* ordered Hf₀.₅Ti₁.₅N (Imma): PET-MAD-S 1.6 (machine-learned potential) formation energy from the elements -1.4 eV atom⁻¹
* LiSr2CuBi2 (P-6m2): LDA (remark: doubtful: it includes the strain energy of another functional's geometry) formation energy from the elements -0.7 eV atom⁻¹
* Ba₄OS₃ (C2/m): PBEsol formation energy from the elements -2.1 eV atom⁻¹
* La₂O₂Zn (I4/mmm): PBEsol formation energy from the elements -2.3 eV atom⁻¹
* L12 Mn3Ge (Pm-3m): LDA (remark: doubtful: it includes the strain energy of another functional's geometry) formation energy from the elements 0.2 eV atom⁻¹
* TiNb5N6 (R32): PBEsol formation energy from the elements -1.4 eV atom⁻¹
* As₃B₄In₂N₃ (P3m1): LDA formation energy from the elements -0.3 eV atom⁻¹
* Ca₃Ga₆LiRu₂ (R3m): PBEsol formation energy from the elements -0.4 eV atom⁻¹